{"compound": "Hf2TiS6", "system": "isolated sheet", "method": "HSEsol", "VBM depth below vacuum [eV]": 6.7}